First-principles data

## (OH + H)/Si(100)-(2×1) (1 OH and 1 H per dimer, all OH on the same side of the row), HfCl4 adsorbed on a full inhibitor layer of (dimethylamino)trimethylsilane (bound by SiMe3(NMe2) + H* → SiC3H9* + C2H7N; 3.4 per nm²), less one molecule per cell,, 1.18 nm² cell, gas at 10 Pa
transition-state theory on r2SCAN+rVV10 results
remark: not checked against measurements; with estimated vibrations
log10 of the equilibrium fractional coverage by the intact molecule, ignoring reactions (250 °C): -4.6

## a-MoO3 with 4.1 OH/nm² (Mo native oxide model), reaction O-H* + Ru(EtCp)2 → O-Ru(EtCp)* + EtCpH (Ru(EtCp)2 = bis(ethylcyclopentadienyl)ruthenium) at a full inhibitor layer of bis(dimethylamino)dimethylsilane (bound by SiMe2(NMe2)2 + H* → SiC4H12N* + C2H7N; 2.0 per nm²), less one molecule per cell,, 1.46 nm² cell
rev-vdW-DF2//r2SCAN+rVV10 results
remark: not checked against measurements; one patch of a glass that a learned potential made
reaction energy (from the separated reactants to the adsorbed products): -0.35 eV
reaction energy (from the separated reactants to the separated products): 0.96 eV

## distorted bare cubic TaN(100) surface, trimethoxy(propyl)silane adsorbed, 1.54 nm² cell
rev-vdW-DF2//r2SCAN+rVV10 results
remark: not checked against measurements; a structure isn't fully relaxed; its electronic state is in doubt; the ideal slab's distortion is peculiar to this cell
molecular adsorption energy (negative if bound): -2.81 eV

## bare Ru(0001), reaction Ru(EtCp)2 → C14H17Ru* + H* (by C-H scission; Ru(EtCp)2 = bis(ethylcyclopentadienyl)ruthenium) at a full inhibitor layer of 1-hexene (bound by BuCHCH2 → C6H11* + ½ H2; 4.4 per nm²), less one molecule per cell,, 1.57 nm² cell, gas at 10 Pa
transition-state theory on optB88-vdW//r2SCAN+rVV10 results
remark: not checked against measurements; an unconfirmed saddle; assumes that the H is carried off; with estimated vibrations
log10 of the net rate per site in s⁻¹, ignoring competing reactions (150 °C): 4.2
log10 of the net rate per site in s⁻¹, ignoring competing reactions (250 °C): 4.0
log10 of the net rate per site in s⁻¹, ignoring competing reactions (350 °C): 3.4